DFT results

formula	space group	method	ΔEf [eV per atom]
tetragonal calcium silver zinc silicide CaAgZnSi2	I-4m2	LDA	-0.39